When MgCa3OF6 (#31) is calculated with DFT (PBEsol), the average distance between Ca and its 7 nearest neighbours is 2.321 angstrom.